Compound  Theory  Work of separation [J/m²]  Shortest distance across [Å]  Interface dipole [eV]
SiO2(001) (P4_12_12)/ScTaO4(010) (P2/c)  r²SCAN+rVV10  2.73  1.67  2.18